{"formula": "amorphous InGaZnO₄ with a low mass density of 5.53 g cm⁻³", "case": "O atom (neighbours Ga at 1.85 Å (which has 4 O), Ga at 1.87 Å (4 O), Zn at 2.02 Å (4 O)), defect-free, melt-quenched sample 2, broadened by 1 eV, energy scale aligned to the experimental peak of ZnO", "xc": "r2SCAN with a full core hole", "remark": "such values missed their lab check; a learned potential made the glass", "photon energy at which the O K-edge absorption cross section first reaches 0.25 Mb [eV]": 532.37, "O K-edge XAS centroid (528–548 eV) [eV]": 538.51, "energy of the 1st of 2 peaks in the oxygen K-edge X-ray absorption spectrum [eV]": 535.7, "energy of the 2nd of 2 peaks in the O K-edge XANES [eV]": 543.6}